- Ni1 Ta1 (P4/mmm), neutral Ni vacancy (V_Ni), 32-atom supercell: DFT (r2SCAN) avg. 1NN radial relaxation around the defect (+ outward, − inward) -0.005 Å, maximum host-atom displacement 0.119 Å
- V3Rh5 (Amm2), neutral Rh vacancy (site 3 of 3), 32-atom cell: DFT (PBEsol) electronic density of states near the Fermi level (within about 0.4 eV) 1.058 states/eV per atom
- TiRh4Al3 (P4/mmm), neutral Al vacancy (site 3 of 3), 32-atom cell: optB88-vdW electronic density of states near the Fermi level (within about 0.4 eV) 0.396 states/eV per atom
- C1 N1, (010)-oriented film, ~11 Å thick, outermost C replaced by Si: DFT (PBEsol) calculated Eg 0.00 eV
- Cr2 N3 Ti2 (Fmmm): PBEsol+DMFT largest screened d-shell local moment in the paramagnetic phase 1.186 μ_B, largest instantaneous d-shell magnetic moment 2.273 μ_B, mass enhancement m*/m 2.291
- As2 S1 Sc4 Se1 (P2/m), neutral N interstitial (Nᵢ), 32-atom supercell: DFT (r2SCAN) electronic density of states near the Fermi level (within about 0.4 eV) 0.368 states/eV per atom
- S1 Sc2 Si1, (112̄0)-oriented film, t_film ≈ 7 Å, surface ∥ parent {110}_cubic, outermost Sc → Y: HSEsol+SOC electron work function 3.65 eV
- ordered PtSe₁.₆Te₀.₄ (P1̄), Cl atom occupying a Se lattice site (Cl_Se) (site 1 of 4), 1 out of 16: DFT (r2SCAN) electronic density of states near the Fermi level (within about 0.4 eV) 0.293 states/eV per atom
- Mo1 Ti4(100) (P2₁/m), thickness t = 8.9 Å: DFT (r2SCAN) electronic density of states near the Fermi level (within about 0.2 eV) 1.356 states/eV per atom
- Al1 Cu1 Mn1 Pt1, (110)-oriented film, ~11 Å thick, outermost Al replaced by Ga: HISS electronic density of states near the Fermi level (within about 0.2 eV) 0.302 states/eV per atom, degree of spin polarisation around EF -12.45 %, maximum spin magnetic moment on a single atom 4.495 μ_B
- In3 Pd1 Ru2 Sc3(101̄0) (P6̄2m), thickness t = 19.8 Å: MS-PBEl electronic density of states near the Fermi level (within about 0.2 eV) 0.702 states/eV per atom
- Al1 Ca1 N3 Si1(100) (P2₁), thickness t = 14.7 Å: r2SCAN+D3(BJ) calculated Eg 2.82 eV [measured: bulk Al1 Ca1 N3 Si1 (orthorhombic, Cmc21): band gap = 4.91 eV]
- Pt3 S4 Se1 Te1 (R3), isolated sheet, 1-layer-thick film: DFT (LDA) (remark: doubtful) IP 5.65 eV
- Hf2 La1 Zn9 (R3̄m): DFT (PBEsol) electronic density of states near the Fermi level (within about 0.4 eV) 0.654 states/eV per atom
- C3 Ta2 Y2 (P1̄), neutral C vacancy (V_C) (next to 3 Ta and 3 Y), vs. pure elements, 35 atoms/cell: DFT (PBEsol) energy of formation 2.25 eV
- Co8 In1 (I4/mmm): DFT (PBEsol) a-axis lattice constant 7.576 Å, lattice parameter c 3.558 Å, density ρ 9.536 g cm⁻³, mean nearest-neighbour distance 2.363 Å, smallest interatomic separation 2.327 Å
- Bi2 O6 Sr1 (P6₃/mcm), neutral Bi vacancy (V_Bi), 36-atom supercell: sX-LDA (remark: doubtful) calculated largest gap near EF 1.371 eV [measured: undoped Bi2 O6 Sr1 (P-31m): optical gap = 2.0 eV (diffuse reflectance)]
- Al10 Cu2 Mo3 W1 (Cmmm), neutral Cu vacancy (V_Cu), vs. pure elements, 32 atoms/cell: vdW-DF3-opt2 (remark: doubtful: it includes the strain energy of another functional's geometry) energy of formation 1.39 eV
- Ni1 P1 Ti1(001) (Pnma), thickness t = 10.3 Å: DFT (PBEsol) electronic density of states near the Fermi level (within about 0.2 eV) 0.906 states/eV per atom
- Al2 Au1 Zr1 (P4/mmm), neutral Al vacancy (V_Al), vs. pure elements, 32 atoms/cell: DFT (r2SCAN) energy of formation 2.01 eV
- Fr1 Li3 Na2 P2 (R3̄m): DFT (PBEsol) V/N 24.2 Å³/atom
- Ge2 Sb4 Se1 Te7 (Pm), neutral antisite Se on the Sb sublattice (Se_Sb) (site 1 of 4), vs. pure elements, 28 atoms/cell: hybrid DFT (HSE06) (remark: doubtful: it includes the strain energy of another functional's geometry) energy of formation 0.90 eV
- Ga1 Ge1 Mn1 (P4/nmm): DFT (LDA) electronic density of states near the Fermi level (within about 0.4 eV) 0.664 states/eV per atom, degree of spin polarisation around EF -11.49 %, maximum spin magnetic moment on a single atom 2.315 μ_B [measured: ordered moment = 1.66 μB (Cu2Sb type, for Mn, M(I) site)]
- Al3B4N6As (R3m), P substituting for N (site 1 of 6), 16.7% P: MS0 electronic density of states near the Fermi level (within about 0.4 eV) 0.029 states/eV per atom
- ordered AlAs₀.₅Sb₀.₅(112̄0) (P3m1), thickness t = 8.3 Å: HSE12 IP 5.66 eV
- CdHgZnSe3 (Cm): optB86b-vdW (remark: doubtful: it includes the strain energy of another functional's geometry) heat of formation -0.44 eV/atom
- MoFe2Pt3 (P4/mmm): DFT (r2SCAN) V/N 14.3 Å³/atom
- As1 In8 N4 P2 Sb1 (P1): DFT (LDA) (remark: doubtful: it includes the strain energy of another functional's geometry) heat of formation -0.01 eV/atom
- antifluorite Mg₂C: M05 calculated largest gap near EF 1.821 eV, calculated ε(lowest unoccupied) − ε(highest occupied) 1.821 eV
- Ta2Nb4C3 (Cm), Mo substituting for Nb (site 4 of 4), 1 in 12: DFT (r2SCAN) electronic density of states near the Fermi level (within about 0.4 eV) 0.344 states/eV per atom
- Ag2 Pt3 W1 (P4/mmm): DFT (r2SCAN) a-axis lattice constant 2.811 Å, lattice parameter c 12.11 Å, density ρ 17.09 g cm⁻³, mean nearest-neighbour distance 2.765 Å, average distance from Ag to its 12 nearest neighbors 2.865 Å
- Sc3ZnAl3Si2 (P-62m), (10-10) surface, 11.6 Å film: DFT (r2SCAN) electron work function 3.34 eV